Simulation summary

Cd₄ZnS₄Se (#160), (0001) biaxial strain, ε = +1.2%
functional: DFT-r2SCAN
static dielectric constant: 9.5

ordered Mg₀.₂Zn₀.₈Se (#119), (001) biaxial strain, ε = -4.5%
functional: DFT-PBEsol
static dielectric constant: 9.5

AuIrO₂ (#194)
functional: DFT-PBEsol
remark: doubtful
static dielectric constant: 14.5

Cs₂MgI₃Cl (#71)
functional: DFT-r2SCAN
static dielectric constant: 8.3